DFT results

ωB97M-V//ωB97X-D3(BJ) predicts that the gas-phase dissociative electron attachment e⁻ + SiMe3F → SiMe3⁻ + F (remark: not checked against measurements) has a thermochemical onset at 0 K of 6.01 eV.
PBE0-D3(BJ)//ωB97X-D3(BJ) gives the gas-phase ion-pair formation e⁻ + CoCp2 → CoCp⁺ + Cp⁻ + e⁻ (remark: not checked against measurements; a ground state's spin is unsure) a thermochemical onset at 0 K of 8.43 eV.
r2SCAN-D4//ωB97X-D3(BJ) predicts that the gas-phase dissociative electron attachment e⁻ + BF3(NHMe2) → BF3⁻ + HNMe2 (remark: not checked against measurements) has a thermochemical onset at 0 K of 1.60 eV.
B2GP-PLYP-D3(BJ)//ωB97X-D3(BJ) predicts that the gas-phase dissociative electron attachment e⁻ + MoCp2H → MoCpH + Cp⁻ (remark: not checked against measurements; a ground state's spin is unsure) has a thermochemical onset at 0 K of 3.40 eV.